DFT results

Calculations on Ti8Si7Ge in #10 (+2.4% uniaxial strain along [100]) with vdW-DF-C09 yield a DOS within ~0.4 eV of EF of 0.588 states/eV per atom.
With r2SCAN+rVV10, we obtain for Ru5Rh in P-3m1 (+2.4% biaxial strain in the (0001) plane) a DOS within ~0.4 eV of EF of 0.889 states/eV per atom, a strain energy of 29.84 meV atom⁻¹ and a mean biaxial stress (tension positive) of 14.08 GPa.